γ′-Ni3Ga; AM05; formation energy -0.3 eV atom⁻¹
MoTiHf2O8 (space group Cm, #8); PW91 (remark: doubtful: a missing or small moment may come from starting with too little spin, or none); formation energy -2.9 eV atom⁻¹
Zn2CdMgS4 (space group P3m1, #156); WC; formation energy -0.9 eV atom⁻¹
GeHfO4 (space group P2_1, #4); DFT (r2SCAN) (remark: doubtful: it includes the strain energy of another functional's geometry); formation energy -2.6 eV atom⁻¹
GaIn2N3 (space group Cm, #8); DFT-LDA (remark: doubtful: it includes the strain energy of another functional's geometry); formation energy -0.3 eV atom⁻¹
ZrTaNb2N4 (space group Pmm2); DFT (PBE) (remark: doubtful: it includes the strain energy of another functional's geometry); formation energy -1.4 eV atom⁻¹
Pb6Ge5Sn (space group P3m1, #156); MACE-MPA-0 (machine-learned potential) (remark: doubtful: it relaxed to a cell whose proportions differ from the given one's by over 8%); formation energy 0.2 eV atom⁻¹
SnZn2Br6, 2D sheet; DFT (PBE); formation energy -0.9 eV atom⁻¹
Sc2Sb2S3Te3 (space group C2/m, #12); DFT-LDA (remark: doubtful: it includes the strain energy of another functional's geometry); formation energy -0.9 eV atom⁻¹
Co3Tb2Li9As7 (space group P-6, #174); DFT (PBE); formation energy -0.6 eV atom⁻¹
AgMnGe (space group I4/mmm, #139); DFT (PBE) (remark: doubtful: it includes the strain energy of another functional's geometry); formation energy 0.2 eV atom⁻¹
NbWCSi (space group R3m, #160); PET-OMAD-S (machine-learned potential); formation energy -0.2 eV atom⁻¹
SnSSe, 2D sheet; DFT (PBE); formation energy -0.3 eV atom⁻¹
InCuAgPd3 (space group P3m1, #156); DFT (PBE) (remark: doubtful: it includes the strain energy of another functional's geometry); formation energy -0.2 eV atom⁻¹
Sr8Sb4OH2 (space group I4/mmm); DFT (PBEsol); formation energy -1.2 eV atom⁻¹
Pb5S4Te (space group I4/m, #87); DFT-LDA; formation energy -0.5 eV atom⁻¹